| Formula | Symmetry | Method | Mean atomic volume [Å^3/atom] |
|---|---|---|---|
| Nb2 S3 Se3 Sn1 | P3m1 | rVV10 | 22.5 |
| As1 Ga4 N1 P2 | I-42m | MS-B86bl | 18.5 |